Simulation summary

Calculations on the (112̄0) facet of hcp rhenium (d_slab = 4.1 Å) with EAM (force field) yield an E_surf of 2.96 J/m².
With GGA-PBEsol, we obtain for the (11-20) surface of wurtzite MgSe in P63mc (8.4 Å film) an E_vac − E_VBM of 6.36 eV.